2H-LaBr2 was studied in the RPA on parting layers (on PBEsol's orbitals, with r2SCAN+rVV10's spacing and relaxation), where its exfoliation energy by the RPA equals 10.7 meV/Å².

Within DFT (PBEsol), ε-Ti2N(111) surface is found to have a work function of 4.2 eV.